DFT results

## CaMg5Al2 (space group C2/m)
HSE03 results
calculated VBM–CBM gap: 0.00 eV

## HgZnTe2 (space group I-42d), (110) surface, 6.7 Å film
DFT (LDA) results
calculated VBM–CBM gap: 1.30 eV